Ca₃La₄O₉ (R32) by DFT (PBEsol) => lowest optical phonon at the zone centre (negative if imaginary) -86.56 cm⁻¹, mean electronic relative permittivity 4.186, long-wavelength refractive index (mean over directions) 2.046, birefringence (extraordinary less ordinary index) -0.013
CaBi₂O₆ (P3̄1m), biaxially strained by +0.5% in the (0001) plane by DFT (PBEsol) => lowest optical phonon at the zone centre (negative if imaginary) 72.07 cm⁻¹
Pb₄SiGe₃ (P3m1), biaxially strained by -1.5% in the (101̄0) plane by DFT (r2SCAN) => lowest optical phonon at the zone centre (negative if imaginary) 22.93 cm⁻¹
H₂AlBr₅ (P1) by rVV10 => lowest optical phonon at the zone centre (negative if imaginary) 34.99 cm⁻¹